{"compound": "Al2AuCuS4", "space_group": "I-4", "method": "hybrid DFT (HSE06)", "formation energy per atom [eV/atom]": -0.85}
{"compound": "Pt2YCa", "space_group": "P4/mmm", "method": "PET-MAD-S 1.6 (machine-learned potential)", "formation energy per atom [eV/atom]": -1.16}